| Compound | Space group | Case | Method | Remark | Result |
|---|---|---|---|---|---|
| diamond cubic Si | Fd-3m | Al on Si's site next to interstitial Cr, charge +1, spin 2, about Cs symmetry, nucleus: Si with 4 Si at 2.33 to 2.42 Å and 1 Cr at 2.53 Å, 2.53 Å from the atom with the most spin, mean of 2 alike | hybrid DFT (HSE06) | the isotropic part lacks core polarization | isotropic HFCC of ²⁹Si 7.69 MHz; silicon-29 dipolar hyperfine coupling constant (A∥ − A_iso)/2 0.90 MHz |
| tetragonal pentatungsten trisilicide (W₅Si₃) | No. 140 | vacancy-mediated Si self-diffusion jump, hop by (0, 0, -0.5) in crystal coordinates, 2.47 Å long, between symmetry-related Si sites (4a) | LAK + a wind-force scattering model | the same calculation in r2SCAN missed its lab check; its sign is often wrong in transition metals | wind effective charge–resistivity product K for current along the hop direction (negative if the atom is pushed with the electrons) 22 micro-ohm cm |
| Si(CH₃)₃(N(C(CH₃)(NCH₃))(CH₃))(ads) on cobalt (0001) | - | - | r2SCAN+rVV10//rev-vdW-DF2 | the same calculation in rev-vdW-DF2 missed its lab check on binding energies | free energy of adsorption with harmonic vibrational contributions at 200 °C and 10 Pa -0.01 eV; free energy of adsorption with harmonic vibrational contributions at 300 °C and 10 Pa 0.34 eV; free energy of adsorption with harmonic vibrational contributions at 400 °C and 10 Pa 0.69 eV |
| gas-phase negative ion formation via e⁻ + HOI → IO⁻ + H | - | - | PBE0-D3(BJ)//ωB97X-D3(BJ) | not checked against measurements | minimum energy thermochemically required for the reaction at 0 K 1.75 eV |
| H-covered AlN(0001)-2×2 with N adatoms | - | reaction SiH4(g) + H* → SiH3* + H2(g) (exchange with a surface group; the molecule's H atom bonds to the surface group's H atom, and the rest of the molecule stays on the surface) at a surface N adatom, 1.00 nm² cell | HSE06-D3(BJ)//r2SCAN+rVV10 | not checked against measurements; the product isn't quite the equation's | reverse activation energy from the adsorbed products 0.09 eV |
| oxygen-deficient Al-doped rutile TiO₂ (2 Ti-site Al and 1 O vacancy in 16 f.u.) | - | lowest arrangement found, (101) film strained 50% of the way to the lattice of IrO2, space group Cm, the ideal rutile cell's axes | PBEsol on r2SCAN+rVV10 geometries | this method missed its lab check; the rutile cell can't hold a distortion that may lower it; functionals give different space groups; for one orientation of the dopants | clamped-ion permittivity ε∞,a 6.29; ε^∞_bb 6.20; optical permittivity ε∞ along c 7.68 |
| the reaction Mo(CH2CHCH2)Cp(CO)2* → Mo(CH2CHCH2)(CO)2* + (Cp)* on Mo(110) precovered with 4.6 H per nm² | - | 1.75 nm² cell | rev-vdW-DF2 | this method missed its lab check on clean surfaces' barriers; DFT didn't follow the whole path | transition-state energy referenced to the vapor-phase reactant -3.20 eV |
| B substituting for Si at the (101) twin boundary in MnP-type NiSi | - | 0.99 solute atoms per nm² | DFT (r2SCAN) | not checked against measurements; a lower structure may exist | segregation energy from the same sort of site in bulk NiSi (negative if bound) at the most stable site -0.17 eV |
| amorphous MoO3 with 4.1 OH per nm² (a model of molybdenum's native oxide) | - | reaction O-H* + RuO4 → O-RuO3(OH)*, 1.46 nm² cell, gas at 10 Pa | transition-state theory on r2SCAN+rVV10 | this method missed its lab check on sticking probabilities; an upper limit; from a constrained structure, not a true saddle; one patch of a glass that a learned potential made; the product can fall back, so it assumes a further step that takes 1 s; with estimated vibrations | log10 of net reaction events per site per second at 150 °C, disregarding competing reactions -16.5; log10 of net reaction events per site per second at 250 °C, disregarding competing reactions -15.6; log10 of net reaction events per site per second at 350 °C, disregarding competing reactions -14.9; log10 of net reaction events per site per second at 450 °C, disregarding competing reactions -14.4 |
| surface-fluorinated (1̄11)-oriented monoclinic HfO₂ (fluorine areal density 18.3 nm⁻²) | - | surface Hf atom (bonded to 4 F and 4 O; 2.2 Å below the adsorbate-free surface's top heavy atom; one of 2 alike) beside reacted HfI4 (split into HfI3 (on F) and I (on Hf)), adsorbed at an areal density of 0.76/nm² | HSE06 ΔSCF on r2SCAN+rVV10 geometries | its lab check passed, but had no case like this; the surface is metastable, as it has a lower form; its calibration, in a metal, may not carry over; other products may be lower; less sure, as electrons probably drifted into a level that the hole pulls down; less sure for a transition metal in a compound | hafnium 4f7/2 ionisation energy referred to the adsorbate-free surface's vacuum level after calibration against a single measured line 24.86 eV |
| Ti₃AlC(001)/amorphous HfO₂/Ti₃AlC(001) | - | Ti atom (bonded to 2 C at 2.04 to 2.08 Å and 4 Al at 2.79 to 3.10 Å; 4.1 Å into the electrode from the electrode's outer plane) in a stack | r2SCAN ΔSCF | atoms' shifts narrowly missed their lab check; one small model of the interface; the stack's own moments are left out | Ti 2p3/2 binding energy relative to the Fermi level, calibrated to one measured line 454.26 eV; Ti 2p core-level shift relative to the mean binding energy inside the electrode 0.03 eV |
| cyclo[C(CH(CH₂)₂)CCHC(CH₃)(O)CCH]* → cyclo[C(CH(CH)(CH₂))CCHC(CH₃)(O)CCH]* + H* on Ru(101̄5) | - | - | RPBE//rev-vdW-DF2 | - | transition-state energy relative to the adsorbed reactant 0.46 eV |
| gas-phase reaction Al(N(CH3)2)2(acac) → Al(N(CH3)2)(CH3N)(acac) + CH3 | - | acac: acetylacetonate | a collision-limit estimate on ωB97M-V//PBE0-D3(BJ) with Lindemann falloff | not checked against measurements | log10 of the upper limit to the rate constant in s⁻¹ at 300 °C in 100 Pa of N₂ -13.1 |
| α-cristobalite SiO₂(101) with 4.9 single Si-OH groups per nm² | - | reaction O-HfI3* + NH3 → O-HfI2(NH2)* + HI (co-reactant's ligand exchange; following O-H* + HfI4 → O-HfI3* + HI; the grafted Hf is bonded to one O and one OH of the surface), surface cell area 1.63 nm² | r2SCAN+rVV10 | not checked against measurements | binding energy before reaction (negative if bound) -1.22 eV; reaction energy with both reactants and products at infinite separation 0.86 eV; reaction energy from separated reactants to separated products, best site found 0.65 eV; reaction energy to the adsorbed product state, referenced to the separated reactants, before desorption 0.29 eV; ΔE_des of the gaseous product 0.57 eV |
| an O vacancy near the interface of amorphous SiO2 on amorphous InGaZnO4 (model 2) | - | 1.3 Å into the amorphous InGaZnO4 from interface 2, total charge +1, reaction: H in the O vacancy → the vacancy + H on a nearby anion | DFT (r2SCAN) | one path at one site in one model; not checked against measurements | activation energy of the forward reaction 1.11 eV |
| amorphous In-Ga-Zn oxide (In:Ga:Zn = 3:1:2) | - | O atom (neighbours Ga at 1.87 Å (which has 4 O), In at 2.17 Å (5 O), In at 2.21 Å (6 O); 2.96 Å from the defect) at an O vacancy (charge 0; the missing O was bonded to 1 In, 1 Ga and 2 Zn; nearest metals Ga at 1.7 Å, Zn at 1.8 Å, Zn at 1.9 Å, In at 2.6 Å and Ga at 3.3 Å) | LAK with a full core hole on r2SCAN geometries | such values missed their lab check; a learned potential made the glass | O K-edge onset energy relative to that of the same atom in the defect-free cell -0.22 eV; O K-edge XAS centroid shift vs. the same atom in the defect-free structure -0.22 eV |
| overlayer of SiH₃ on Si-terminated Mo₅Si₃(110) | - | 1.01 nm² surface supercell | rev-vdW-DF2 | not checked against measurements | adlayer formation energy per adsorbate at 8.0/nm², with gaseous SiH₄ and H₂ as reference states -0.51 eV; adlayer formation energy per adsorbate at 9.0/nm², with gaseous SiH₄ and H₂ as reference states -0.34 eV |
| Sb–La pair (neutral atoms, isolated) | - | head-on approach along the lowest potential curve found, at the stated c.m. energy | scalar-relativistic PBE0 | not checked against measurements | r_min at 1000 eV 0.743 Å; r_min at 3000 eV 0.535 Å |
| amorphous InGaZnO₄ generated with a cooling rate of 3 K/ps | - | Zn atom (bonded to 4 O at 1.89 to 2.06 Å) (the lower in coupling of 2 such), pristine structure from quench run 4 | r2SCAN with semicore states | such values missed their lab check; a learned potential made the glass | ⁶⁷Zn quadrupole coupling constant (C_Q) -22.5 MHz |
| heavily antimony-doped SiGe (F-43m, 1.5×10²¹ dopant atoms/cm³ on 6.25% of the germanium sites) | - | ordered alloy, periodic dopants in charge state q = 0, undoped lattice parameters from r2SCAN, w/o SOC | TASK on r2SCAN geometries | the same calculation in HSE06 missed its lab check; the sampled k-points may miss some valleys | Fermi level position above the VBM 1.423 eV; electron effective mass from the plasma frequency 0.380 m0; bare free-carrier plasmon energy 2.31 eV |
| Ga-Zn-O in the amorphous phase (Ga:Zn at. ratio 1:2) | - | O atom (neighbours Zn at 1.92 Å (which has 4 O), Zn at 1.99 Å (3 O), Zn at 1.99 Å (5 O), Zn at 2.04 Å (4 O); 2.59 Å from the defect) at interstitial H (charge -1; as H on metal; nearest metals Zn at 1.7 Å, Zn at 1.7 Å, Zn at 2.6 Å, Ga at 2.6 Å and Zn at 3.4 Å) | HSE06 ΔSCF on r2SCAN geometries | not checked against measurements; a learned potential made the glass; usually not the lowest form at this charge; without the cell's charged background, about 0.2 eV higher per unit of positive charge | O 1s binding energy relative to the average for oxygen in the defect-free film -0.74 eV |
| the gas-phase reaction SiMe3Et → SiMe3 + Et | - | - | a collision-limit estimate on ωB97M(2)//PBE0-D3(BJ) | not checked against measurements | upper-bound log10 k(p→∞) at 200 °C, with k in s⁻¹ -21.7; upper-bound log10 k(p→∞) at 300 °C, with k in s⁻¹ -14.5; upper-bound log10 k(p→∞) at 400 °C, with k in s⁻¹ -9.4 |
| cubic cobalt disilicide (CoSi₂) | No. 225 | vacancy-mediated lithium diffusion, at a Si lattice site with a paired Si vacancy, rich limits bounded by the pure elements or by spontaneously forming vacancies, no competing compounds included | optB86b-vdW on r2SCAN geometries | the same calculation in r2SCAN missed its lab check; an upper bound; a lower path may be missing; diffusion in real samples may be far faster | activation energy of diffusion with equilibrium vacancies, Co-rich 3.05 eV; activation energy of diffusion with equilibrium vacancies, Si-rich 3.72 eV |
| clean α-Al₂O₃(0001) surface | - | etch step Cl2(g) → Cl (on 1 Al) + Cl (on 1 O) (Cl2 breaking its Cl-Cl bond), surface unit cell of 1.37 nm² | r2SCAN+rVV10 | not checked against measurements | barrier height measured from the adsorbed state 0.40 eV; TS energy relative to separated reactants -0.27 eV; barrier height for the reverse reaction 0.69 eV |
| first transition state in the aqueous cleavage of the Si-N bond of Si(OH)3-NH2 (a cluster model of silicon nitride) by HF with HCl | - | 3 further explicit waters, etchant at 1 mol/L, its parts already together, associative path; at this point: Si-F forms and H transfer | B3LYP-D4/C-PCM | - | Si–N(leaving group) distance 1.866 Å; magnitude of the imaginary frequency ν‡ 211 cm-1; interatomic distance r(Si-F) for the developing bond 2.351 Å; forming bond–leaving group bond angle 172 ° |
| model 2 of the SiO₂/Si(001) interface | - | Si atom (bonded to 2 O at 1.61 to 1.63 Å and 2 Si at 2.40 to 2.45 Å; 1.7 Å from the defect's centre; 1.3 Å into the Si from the interface) at a regular Si-Si bond with added S (charge 0; 1.6 Å into the Si from the interface) in a stack | hybrid DFT (HSE06) | one small model of the interface; the passivant doesn't stay bonded at the defect; the named bond stays whole, and another breaks | q_IAO(Si) in the ground state 1.03 e |
| the first transition state in the aqueous cleavage of the Si-N bond of Si(NH2)3-N(CH3)2 (a cluster model of SiCN) by water | - | 3 further explicit waters, in pure water, associative path; at this point: Si-O forms | ωB97M-V/SMD//B3LYP-D4 | - | Wiberg bond index (WBI) for the Si-N bond to the departing group 0.47; IAO net charge q(Si) of the central atom 1.72 e; IAO charge q(N) of the leaving atom -0.48 e; Wiberg index for the partially formed Si-O bond 0.14 |
| hexagonal niobium mononitride (NbN) | No. 187 | vacancy-mediated aluminum diffusion, at a N lattice site with a paired N vacancy, rich limits bounded by the pure elements or by spontaneously forming vacancies, no competing compounds included | PBEsol on r2SCAN geometries | the same calculation in r2SCAN missed its lab check; an upper bound; diffusion in real samples may be far faster | activation energy of diffusion with equilibrium vacancies, Nb-rich 4.60 eV; activation energy of diffusion with equilibrium vacancies, N-rich 7.26 eV |
| CH₃C(CH₃)NH₂(a) → CH₃C(CH₂)NH₂(a) + H(a) on the Rh(111) facet | - | - | RPBE//rev-vdW-DF2 | not checked against measurements | reaction energy for separately adsorbed reactants and products -0.07 eV |
| missing O atom with N added, near the boundary of amorphous Al₂O₃ on amorphous InGa₃Zn₂O₈ | - | 1.1 Å deep in a-InGa₃Zn₂O₈, measured from interface 1 | hybrid DFT (HSE06) | one site in one model; a lower structure may be missing; includes a wider rearrangement of the stack; not checked against measurements | dissociation energy for release of a free N atom, defect charge q = +2 in both initial and final states 2.37 eV |
| clean W(110) surface after addition of 10.6 Cl/nm² | - | recoil ejection of Cl from the surface, Cl recoil perpendicular to and away from the surface, outermost site, 1 Cl–W surface bond, cell area 0.85 nm², 0 K | r2SCAN molecular dynamics | this method missed its lab check on differences between elements' cohesive energies; the fragment may still share charge with the slab where its flight was stopped | minimum recoil kinetic energy needed to escape the surface 3.59 eV; ratio of threshold recoil energy to frozen-atom removal energy 1.00 |
| Cl interstitial in amorphous In-Ga-Zn-O (In:Ga:Zn = 4:2:3) | - | at a site where it rests at charge -1 as a chloride ion, with Cl bonded to Zn at 2.25 Å, In at 2.73 Å, Zn at 2.74 Å, Fermi level at the conduction band minimum, against ½Cl2 | hybrid DFT (HSE06) | a learned potential made the glass; not checked against measurements; one site in one model | ΔEf (charge -1) -0.26 eV |